Computed values

Compound & Space group & Case & Method & Remark & Result \\
\hline
K$_{2}$Ta$_{3}$Cl$_{9}$ & No. 12 & - & HSE06 & - & calculated bandgap energy 1.91 eV \\
yavapaiite-type BaHf(PO$_{4}$)$_{2}$ & - & - & r²SCAN & - & magnetization M 0.00 μB/atom \\
xifengite (Fe$_{5}$Si$_{3}$) & - & - & r2SCAN, with independent particles & - & extinction coefficient k of the film at 248 nm 1.66; real part of the film's complex refractive index at 248 nm 2.53 \\
CaTiSiO5 & C2/c & - & PBE0 & - & magnetization M 0.00 μB/atom \\
DyHCl$_{2}$ & No. 11 & - & the Bethe-Salpeter equation (on r2SCAN's bands) & - & S$_{1}$ exciton binding energy (BSE) 0.770 eV; exciton singlet–triplet splitting 232.6 meV; oscillator strength f of the lowest-energy bright exciton, maximized over light polarization 2.55 per nm³; first bright exciton's total oscillator strength 0.85 per nm³; energy difference ΔE between the first non-dark singlet state and the lowest singlet state 2 meV; energy separation from S$_{1}$ to the first bright excitonic state 2 meV \\
MgGa$_{2}$O$_{4}$ & No. 91 & - & r²SCAN & - & calculated bandgap energy 3.68 eV \\
ZnGa$_{2}$S$_{4}$ (101) & No. 111 & - & r²SCAN & - & ionisation energy 6.46 eV \\
Fe$_{3}$B$_{4}$ & No. 71 & - & PBEsol & - & maximum current spin polarization in any direction (electron–phonon scattering only) 0.00 %; magnitude of the mean phonon-limited current spin polarization 0.00 %; electrical resistivity due to phonon scattering at 300 K along the least resistive direction 22.64 μΩ cm \\
Nb$_{4}$Ni$_{3}$ & No. 191 & - & r²SCAN & - & incompressibility 205 GPa \\
fresnoite-type Rb$_{2}$V$_{3}$O$_{8}$ & - & - & r2SCAN+U & the magnetic order is undecided & magnetization M 0.08 μB/atom \\
Mg$_{14}$AgIn & No. 123 & - & r²SCAN & - & magnetization M 0.00 μB/atom \\
YNi$_{2}$Ge$_{3}$ & No. 139 & - & r²SCAN & - & ρ$_{ph}$(300 K) along the best-conducting direction (r2SCAN, SOC-corrected where applicable) 26.95 μΩ cm \\
NaYMnWO$_{6}$ & No. 4 & - & r2SCAN+U & - & magnetization M 0.00 μB/atom \\
CaBi$_{4}$S$_{7}$ (20$\bar{3}$) & No. 12 & - & r2SCAN+rVV10 & - & surface energy per unit area 0.49 J/m2 \\
ordered Hf$_{0.75}$Zr$_{0.25}$O$_{2}$ & No. 121 & - & HSE06 & - & calculated E$_{g}$^dir 6.19 eV \\
zircon ScVO$_{4}$ & - & - & G0W0 from r2SCAN & - & calculated difference between the direct and fundamental G0W0 band gaps without excitonic effects 0.00 eV \\
RbMg4Bi3 & P4/mmm & - & r2SCAN with the gap of HSE06, with independent particles & - & extinction coefficient k of the film at 193 nm 1.92; real part of the film's complex refractive index at 193 nm 0.73 \\
Ti2W2C3 & C2/m & (31-1) surface & r²SCAN & - & work function 3.93 eV \\
AlSbO$_{4}$ & No. 65 & - & r²SCAN & - & phonon thermal conductivity κ$_{ph}$ in the direction where it is highest, from the Boltzmann equation with r2SCAN at 300 K 57.97 W/m·K; increase in κ$_{L}$ from natural abundance to isotopically pure at 300 K in r2SCAN 1.05 % \\
MoGeSi & No. 129 & - & r²SCAN & - & bulk resistivity at room temperature 15.4 μΩ cm \\
AgZn2InS4 & I-4 & - & HSE06 & - & N$_{v}$*K* for holes (HSE06) 2.8; m$_{h}$* in the lightest direction (HSE06) 0.85 m0; maximum effective mass of holes over all directions with the HSE06 hybrid functional 0.94 m0; minimum vertical separation between the two highest valence bands near the VBM (HSE06) 0.01 eV; assured p-type complexity factor at the HSE06 level 2.8; assured hole density-of-states effective mass (HSE06) 1.76 m0 \\
Sn2Te3 & Pnma & temperature: 300 & Boltzmann equation in the hybrid HSE06+D3 & relaxed again to an a axis 10% shorter than its try's & average phonon broadening relative to mode frequency at 300 K from the BTE with the HSE06 hybrid functional 3.16 %; HSE06 BTE fraction of phonon thermal conductivity arising from intermode tunneling at 300 K 17.48 % \\
2H-WTe$_{2}$ & No. 194 & - & r2SCAN+D4 & - & incompressibility 38 GPa \\
BaLu$_{2}$O$_{4}$ & No. 62 & - & derived from AMSET without the carriers' screening of phonons (r2SCAN's bands fitted to HSE06's, with spin-orbit coupling), and from the phonons' Boltzmann equation (r2SCAN) & - & peak n-type ZT at 900 K with the lattice thermal conductivity scaled from 300 K 0.093 \\
Sr$_{6}$Y$_{2}$Al$_{4}$O$_{15}$ & No. 5 & - & r2SCANh & - & total (electronic + ionic) dielectric constant 16.2 \\
defect chalcopyrite ZnIn$_{2}$Te$_{4}$ & - & wavelength: 10600 & crystal optics for second-harmonic generation (r2SCAN's bands, shifted to HSE06's gap) & - & Poynting-vector walk-off ρ (optimal PM direction, λ = 10600 nm) 0.1 deg; 10600 nm birefringence 0.014; shortest phase-matching SHG output wavelength 2891 nm \\
Ba3SrTa2O9 & P63/mmc & - & MPB, on r2SCAN with the gap of HSE06 & - & smallest centre-to-centre separation of a waveguide pair at λ = 633 nm 1214 nm \\
stannite CuZn$_{2}$InS$_{4}$ & No. 121 & - & Boltzmann equation in the hybrid HSE06 & - & HSE06 BTE fraction of phonon thermal conductivity arising from intermode tunneling at 300 K 1.06 %; κ$_{L}$,max/κ$_{L}$,min at 300 K (HSE06, BTE) 1.01; lattice thermal conductivity along the least conductive direction at 300 K (BTE, HSE06) 13.41 W/m·K; average phonon broadening relative to mode frequency at 300 K from the BTE with the HSE06 hybrid functional 1.94 %; average lattice thermal conductivity at 300 K (HSE06) 13.45 W/m·K \\
Ga$_{2}$GeSe & No. 122 & temperature: 300, grain: 1 & HSE06 & - & BTE-calculated κ$_{latt}$ in the direction of easiest heat flow at 300 K (DFT-HSE06) 9.19 W/m·K; HSE06-BTE average κ$_{lat}$ at 300 K with no isotope scattering 9.32 W/m·K; fraction of the scattering of heat-carrying phonons arising from four-phonon (4ph) processes in an HSE06 Boltzmann transport calculation at 300 K 9.7 %; thermal-conductivity-weighted median phonon mean free path at 300 K from HSE06 BTE calculations 86.0 nm; a-axis lattice thermal conductivity at 300 K (BTE, HSE06) 9.19 W/m·K; lattice thermal conductivity κ$_{b}$ at 300 K from HSE06 BTE calculations 9.19 W/m·K \\
CaNiSn & No. 14 & start: r²SCAN & G0W0 from r2SCAN & - & τ$_{e}$ at 2 eV (G₀W₀) 7.0 fs; single-shot GW inelastic MFP of excited electrons at 2 eV 2.4 nm; G0W0 hole lifetime at 2 eV 3.5 fs; inelastic scattering length of holes at 2 eV in the G0W0 approximation 0.3 nm; single-shot GW inelastic MFP of excited electrons at 5 eV 0.47 nm \\
LaNbSi & No. 129 & - & r2SCAN+rVV10 & - & incompressibility 74 GPa \\
Ca$_{3}$MgO & No. 221 & - & r²SCAN & - & incompressibility 44 GPa \\